[HSE06-D3(BJ)//r2SCAN+rVV10] a-WO3 with 4.1 OH/nm² (W native oxide model), reaction O-H* + Ru(acac)2(CO)2 → O-Ru(acac)(CO)2* + Hacac (Ru(acac)2(CO)2 = bis(acetylacetonato)dicarbonylruthenium), slab cell with a surface area of 1.46 nm² (remark: not checked against measurements; one patch of a glass that a learned potential made): reaction energy from the separated reactants to the adsorbed products = -1.14 eV, net reaction energy with reactants and products at infinite separation = -0.22 eV, gaseous product desorption energy = 0.92 eV